Computed values

reaction Ru(Me-amd)2* → Ru(Me-amd)* + Me-amd* on Ru(10-15), Me-amd: N,N'-dimethylacetamidinate by harmonic transition-state theory on rev-vdW-DF2 (remark: this method missed its lab check on barriers; the barrier may be too low, as DFT didn't follow the whole path; the barrier may be far too high, as the path may not begin at the reactant's lowest pose) => log10 of the forward rate constant in s⁻¹ (200 °C) 9.8, log10 of the forward rate constant in s⁻¹ (300 °C) 10.4, log10 of the forward rate constant in s⁻¹ (400 °C) 10.8